Computed values

Task: estimate the r2SCAN result for Li$_{4}$SrBi$_{2}$ (R-3m).
Answer: DOS effective mass m$_{d}$* of the conduction band 1.2 m0, effective density of states in the conduction band at 300 K 3.1e+19 cm⁻³, energy of the next conduction band above the lowest one 0.74 eV, m$_{h}$* 0.38 m0, density of states effective mass of holes 0.84 m0 and effective density of states at the valence band edge at 300 K 1.9e+19 cm⁻³

Task: estimate the r2SCAN result for K$_{3}$Cr$_{2}$VSe$_{6}$ (C2/m).
Answer: site-resolved magnetic moment (Cr) 3.01 μ_B and site-resolved magnetic moment (V) 1.89 μ_B

Q: What does r2SCAN give for Ca$_{2}$Pt$_{4}$Ge$_{3}$As (P-4m2)?
A: The calculated energy band gap is 0.00 eV.

Task: estimate the r2SCAN result for TiCr$_{2}$Pt$_{9}$ (P4/mmm).
Answer: site-resolved magnetic moment (Cr) 3.17 μ_B

Task: estimate the r2SCAN result for Zr2TiPd (P4/mmm).
Answer: reflectivity (450 nm) 47 %, reflectivity (550 nm) 60 %, reflectivity (633 nm) 62 % and reflectivity (650 nm) 62 %

Q: What does r2SCAN give for KCu3Se2 (C2/m)?
A: The compression modulus is 43 GPa.

Task: estimate the r2SCAN result for La$_{3}$NiGa$_{10}$ (Pmmm).
Answer: interband part of Im ε(ω) at a photon energy of 3 eV 19 and interband part of Im ε(ω) at a photon energy of 5 eV 8.3

Q: What does r2SCAN give for HgMnPoO6 (P312)?
A: The in-plane electron effective mass m*$_{ab}$ is 0.33 m0 and the electron mass parallel to the c-axis is 0.39 m0.

Task: estimate the r2SCAN result for V$_{5}$Se$_{4}$S$_{4}$ (C2/m).
Answer: m$_{e}$* 5.60 m0

Q: What does r2SCAN give for SrPtZn (P4/nmm)?
A: The ρλ along the worst axis is 72.7 ×10⁻¹⁶ Ω m².

Q: What does r2SCAN give for VNiRhGa (I-4m2)?
A: The NN Ni–Ga separation is 2.59 angstrom, the NN V–Ni separation is 2.59 angstrom and the NN V–Rh separation is 2.59 angstrom.

Task: estimate the r2SCAN result for Ta$_{5}$W$_{4}$Pt (P4/mmm).
Answer: avg. Bader vol. (Ta) 14.4 Å³, avg. Bader vol. (W) 18.8 Å³ and avg. Bader vol. (Pt) 20.7 Å³

Task: estimate the r2SCAN result for Y$_{6}$CoIr (Pmc2$_{1}$).
Answer: cell volume per atom 26.9 Å³ per atom

Q: What does r²SCAN+U+rVV10 give for CsRb$_{2}$MoCl$_{8}$ (P2/m)?
A: The cell volume per atom is 28.9 Å³ per atom.

Q: What does r2SCAN give for Hf$_{3}$Rh$_{2}$IrGa$_{3}$ (P-62m)?
A: The number of 5d electrons per hafnium atom in filled states is 2.9, the centre of gravity of the occupied Hf 5d states with respect to the Fermi energy is -2.70 eV, the number of 4d electrons per rhodium atom in filled states is 8.2, the centre of gravity of the occupied Rh 4d states with respect to the Fermi energy is -3.06 eV, the number of 5d electrons per iridium atom in filled states is 7.9 and the centre of gravity of the occupied Ir 5d states with respect to the Fermi energy is -3.18 eV.

Task: estimate the r²SCAN+rVV10 result for AgInAl$_{4}$Te$_{8}$ (C2).
Answer: elastic stiffness C44 26.1 GPa, elastic stiffness C55 13.2 GPa, elastic stiffness C66 26.5 GPa, elastic stiffness C15 0.6 GPa, elastic stiffness C25 0.1 GPa and elastic stiffness C35 -0.5 GPa